crystal & space group & case & theory & remark & result \\
\hline
amorphous In-Zn-O with In:Zn = 1:5 & - & In atom (bonded to 5 O; 3.02 Å from the defect) at an O vacancy holding one H (charge +1; as H on metal; the missing O was bonded to 4 Zn; nearest metals Zn at 1.9 Å, Zn at 2.0 Å, Zn at 2.0 Å, Zn at 2.6 Å and In at 3.0 Å) & r2SCAN meta-GGA & such values missed their lab check, which had only other elements; a learned potential made the glass & quadrupole coupling C_Q of ¹¹⁵In -272 MHz; field-gradient asymmetry η 0.23 \\
homogeneous gas-phase protolytic reaction between TaI₅ and PH₃ producing Ta(PH₂)I₄ and HI & - & - & transition-state theory with Eckart tunneling on ωB97M-V//ωB97X-D3(BJ) & this method missed its lab check on rates & log10 of the rate constant in cm³ molecule⁻¹ s⁻¹ (100 °C, high-pressure limit) -23.9; log10 of the rate constant in cm³ molecule⁻¹ s⁻¹ (200 °C, high-pressure limit) -21.7; log10 of the rate constant in cm³ molecule⁻¹ s⁻¹ (300 °C, high-pressure limit) -20.2; log10 of the rate constant in cm³ molecule⁻¹ s⁻¹ (400 °C, high-pressure limit) -19.1 \\
carbon-doped Si₃Ge (P-4m2) containing 1.9×10²⁰ cm⁻³ of substitutional C_Ge (1.56% of that sublattice) & - & neutral dopants arranged periodically in an ordered alloy, fixed undoped r2SCAN cell, without spin-orbit interaction & TASK on r2SCAN geometries & the same calculation in HSE06 missed its lab check & calculated change in the band gap on doping (between the host-like band edges) 0.006 eV \\
corundum (aluminium oxide) & - & complex formed by Ge replacing Al and Ga replacing Al, charge 0, spin 1/2, about C3 symmetry, nucleus: Al with 6 O at 1.84 to 1.98 Å, 2.85 Å from the atom with the most spin, mean of 3 alike & r2SCAN on HSE06 geometries & this charge is never the stable one; the isotropic part lacks core polarization & isotropic ²⁷Al hyperfine coupling a -4.18 MHz; axial ²⁷Al hyperfine coupling b (A∥ = a + 2b) 0.45 MHz \\
gas-phase insertion Ru(CH3)Cp(CO)2 + SiF2 → Ru(SiF2CH3)Cp(CO)2 & - & - & ωB97X-D3(BJ) & - & Ru-C distance (reacting bond in the first reactant) 2.12 Å; Ru-C Mayer bond order (reacting bond in the first reactant) 0.94; Hirshfeld charge on the Ru in the first reactant 0.33 e \\
rhodium aluminide (RhAl) & Pm-3m & Ti diffusion via vacancies, on the Al sublattice, in a pair with one Al vacancy & optB86b-vdW on r2SCAN geometries & not checked against measurements; activation energies built on it missed their lab check & migration barrier (in all three dimensions) 2.69 eV; top of the highest hop in which the guest moves (above the lowest guest-vacancy pair) 2.69 eV \\
(101) surface of α-cristobalite SiO₂ with a single-silanol density of 4.9 nm⁻² & - & C atom (in C6H18N3Zr; bonded to 2 H, N and C; one of 2 alike) of the adsorbed product of the step O-Zr(NEtMe)3* + NH3 → O-Zr(NH2)(NEtMe)2* + HNEtMe (earlier: Zr(NEtMe)4 binds at O-H and loses NEtMe as HNEtMe), surface coverage 0.61 nm⁻² & PBEsol ΔSCF on r2SCAN+rVV10 geometries & its lab check passed, but had no case like this; the product may have lower forms & core-level C 1s binding energy (from the vacuum level of the adsorbate-free surface, calibrated to one measured line) 290.70 eV \\
A-type lanthanum(III) oxide & - & Sn replacing La, charge 0, spin 1/2, about C3v symmetry, nucleus: La with 7 O at 2.35 to 2.71 Å, 3.63 Å from the atom with the most spin, mean of 3 alike & HSE06 hybrid DFT & this charge is never the stable one & net spin on the atom (in its Voronoi cell) 0.003 electrons; net d spin on the atom (in its PAW sphere) 0.001 electrons \\
gaseous VCl & - & name: vanadium monochloride & binary-encounter-Bethe (BEB) theory on G0W0 levels//ωB97X-D3(BJ) & not checked against measurements & peak total electron-impact ionization cross section 8.68 Å²; electron energy at the peak of the ionization cross section 68 eV \\
glassy LaAlO₃ & - & one H2 molecule, at the bottleneck of one simulation cell, centered 1.73 Å from the nearest atom of the unperturbed glass, shortest guest–host contact H···O 1.53 Å & r2SCAN+rVV10 & not checked against measurements; a learned potential made the glass; bonds of the glass change; for the intact gas, which may also react with the glass; the gas reacts beyond the saddle & barrier to permeation (highest point of the easiest path through the glass, relative to the free gas) 1.32 eV; barrier to diffusion (highest point of the easiest path through the glass, relative to the lowest site) 1.24 eV; zero-point correction to the barrier to permeation 0.18 eV \\
amorphous In-Ga oxide (In:Ga = 1:1) & - & metal with the most spin at an O vacancy (charge +1) & r2SCAN meta-GGA & not checked against measurements; a learned potential made the glass; this method's Ga and In couplings were 30 to 70% too small in two measured radicals; the isotropic part lacks core polarization; such forms are almost never the stable ones; some sites may ionize in a larger cell; some sites aren't minima in HSE06 & isotropic ⁶⁹Ga hyperfine coupling (mean over 15 sites where that is Ga) 1703 MHz; isotropic ⁶⁹Ga hyperfine coupling (lowest of 15 sites where that is Ga) 728 MHz; isotropic ⁶⁹Ga hyperfine coupling (highest of 15 sites where that is Ga) 3431 MHz; scatter (1σ) of the isotropic ⁶⁹Ga hyperfine coupling (over 15 sites where that is Ga) 741 MHz; isotropic ⁶⁹Ga hyperfine coupling (mean over the 12 sites where it's bonded to 3 O) 1790 MHz \\
Mo₃Al & Pm-3n & gallium impurity atoms dissolved, chemical potentials bounded by the elemental phases or spontaneous vacancy formation, competing compounds not considered & r2SCAN meta-GGA & this method missed its lab check; this route is in doubt & equilibrium activation energy of diffusion by Mo vacancies, from its most stable site (Mo-rich) 7.64 eV; equilibrium activation energy of diffusion by Mo vacancies, from its most stable site (Al-rich) 5.94 eV \\
wz-AlN:Mg,Hf with 16.7% Mg and 16.7% Hf as percentages of all cation sites & - & (0001) layer biaxially strained by -3%, one Al₃₂Mg₈Hf₈N₄₈ quasirandom cell, no configurational averaging & r2SCAN+rVV10 & - & mean internal parameter u 0.3772 \\
an extra Ni atom in organosilicate glass (SiCOH) with one methyl group to each Si & - & Fermi level at mid-gap & DD-PBE0 on r2SCAN geometries & not checked against measurements; the glass is a bond-switching model; a higher charge may be more stable & most stable charge state 1 e \\
SiO₂/4H-SiC(11-20) & - & Si atom (bonded to 3 O at 1.61 to 1.72 Å and 1 C at 1.79 Å; 3.0 Å from the defect's centre; 0.4 Å into the amorphous SiO2 from the interface) at Si on C's site (charge +2; 2.6 Å into the 4H-SiC from the interface) in a stack & PBEsol ΔSCF on HSE06 geometries & atoms' shifts narrowly missed their lab check; one small model of the interface; includes a wider rearrangement of the stack; atoms move off their sites; the frozen core made Si's shifts 12% too large in test molecules; includes this model's interface dipole; not converged with the cell's size & core-level Si 2p binding-energy shift (relative to the mean line inside the 4H-SiC without the defect) 3.08 eV; initial-state part of the Si 2p shift (relative to the mean line inside the 4H-SiC without the defect) 2.56 eV \\
Si(100)-(2×1):H with one H bonded to each Si of every dimer & - & gain peak (mostly the Si-H stretch of SiH bonded to three Si; the lower in wavenumber of 2 such) in the infrared difference spectrum (after less before, reacting groups only, field normal to the surface, 20 cm-1 line width) of the step Si-H* + Hf(NEt2)4 → Si-Hf(NEt2)3* + HNEt2, cell covering 1.2 square nanometres & r2SCAN+rVV10 & not checked against measurements; the product may have lower forms & infrared intensity gained (per cell, as that of one line of the same height) 11 km/mol \\
amorphous Si2N2O with 1.7 NH2, 3.4 OH and 3.4 NH per nm² & - & recoil ejection of NH from the surface, kick along the outward normal to the group NH as a whole, which has 2 N-Si bonds to the surface and whose N lies 1.94 Å below the highest atom, 1.18 nm² cell at 0 K, one trajectory after a recoil of 10.66 eV & r2SCAN molecular dynamics & a learned potential made the glass & force pulling the NH back (at 73.3 fs) 0.03 eV/Å; force pulling the NH back (at 87.17 fs) 0.03 eV/Å \\
zinc-blende AlP & F-43m & Mo on Al's site, charge +1, 2 unpaired electrons & r2SCAN + T-matrix & not checked against measurements; the defect's scattering is probably a little low; a charged defect's resonance can depend on the cell's size; leaves out scattering by the defect's spin or reorientation & lowest resonant phonon-scattering frequency (sharp or broad, from the scattering phase shifts) 3.0 THz \\
Ga vacancy near the GaN(0001)/Al₂SiO₅ interface & - & 3.5 Å into GaN from interface 1, Ga-face GaN (0001) / Al₂SiO₅, 4-fold N coordination & HISS & one site in one model; the defect moves or rebonds away from this site; includes a wider rearrangement of the stack; not converged with the cell's size; the same calculation in HSE06 missed its lab check & transition level above valence band of GaN (+3/+2) 1.78 eV; transition level above valence band of GaN (+2/-2) 2.33 eV \\
AlI₃ on F-precovered (17.5 nm⁻²) Al-terminated γ-TiAl(110) & - & 1.37 nm² of surface per periodic cell & rev-vdW-DF2 & this method missed its lab check on clean surfaces; the surface itself rearranges; the layer rearranges into a higher form than its reference, and a lower one may exist; it may split as it lands; the layer has a lower arrangement that the search missed; the search may have missed a lower arrangement of the layer; may include a further rebuilding of the surface & adsorption energy (negative if bound) -1.12 eV \\
amorphous In-Zn oxide (In:Zn = 5:1) & - & O atom (neighbours In at 2.09 Å (which has 5 O), In at 2.10 Å (6 O), In at 2.13 Å (5 O)), defect-free, quenched sample 6, 1 eV broadening, energy scale calibrated to ZnO's measured peak & LAK with a full core hole on r2SCAN geometries & such values missed their lab check; a learned potential made the glass & onset of the O K-edge absorption (where the cross-section reaches 0.25 Mb) 531.27 eV; centroid of the O K-edge absorption (over 528 to 548 eV) 538.18 eV; peak energy of the O K-edge absorption (1st of 3 peaks) 533.0 eV; peak energy of the O K-edge absorption (2nd of 3 peaks) 537.1 eV; peak energy of the O K-edge absorption (3rd of 3 peaks) 540.1 eV \\
alpha-GeSe & Pnma & interstitial Mn & HSE06 hybrid DFT & a lower state may be missing; less sure for a partly filled d or f shell; this method missed its lab check & transition level above valence band (+2/0) 0.73 eV; transition level below conduction band (+2/0) 0.64 eV \\
reaction Sc(acac)3* → Sc(CH3C(O)CHC(CH2)O)(acac)2* + H* on Al/Sc-terminated Al3Sc(111) precovered with 10.3 Sc per nm² & - & 2.03 nm² cell, acac: acetylacetonate & harmonic transition-state theory on r2SCAN+rVV10//rev-vdW-DF2 & the same calculation in rev-vdW-DF2 missed its lab check on clean surfaces' barriers; the surface itself rearranges; may include the slab's own magnetism; it may split as it lands; may be too fast, as any rise to the separated fragments isn't counted & log10 of the forward rate constant in s⁻¹ (200 °C) 7.6; log10 of the forward rate constant in s⁻¹ (300 °C) 8.5; log10 of the forward rate constant in s⁻¹ (400 °C) 9.2 \\
diffusion of the interstitial O along the coincidence interface of Si-terminated CoSi2(111) with two sheets of graphene & - & cell matching 3:7, misorientation 10.9°, strain on graphene 0.1%/0.1% & RPBE+D4 & the same calculation in r2SCAN missed its lab check; an idealized interface & migration barrier (along [-101]) 0.48 eV; migration barrier (along [1-21]) 0.48 eV; migration barrier in the easiest direction minus the bulk's -0.40 eV; migration barrier in the easiest direction minus the bulk's, plus the segregation energy -2.23 eV \\